Calculated properties

At the r2SCAN+rVV10 level, one H2 molecule in glassy SnO2 (at one cell's bottleneck, in a ring of 4 Sn and 4 O atoms, centred 1.6 Å from the nearest atom of the undisturbed glass, closest contact H to O 1.79 Å, at the transition state) (remark: a learned potential made the glass; for the intact gas, which may also react with the glass) shows a Bader charge of the molecule of 0.04 e, a bond length in the molecule of 0.749 Å, a largest displacement of an atom of the glass of 0.43 Å and a strain energy of the glass of 0.90 eV.
At the r2SCAN+rVV10 level, one H2O molecule in glassy MgAl2O4 (at one cell's lowest site, centred 2.18 Å from the nearest atom of the undisturbed glass, closest contact H to O 1.65 Å, at rest) (remark: a learned potential made the glass; bonds of the glass change; for the intact gas, which may also react with the glass) shows a Bader charge of the molecule of -0.06 e, a longest bond length in the molecule of 1.007 Å, a largest displacement of an atom of the glass of 0.55 Å and a strain energy of the glass of 0.88 eV.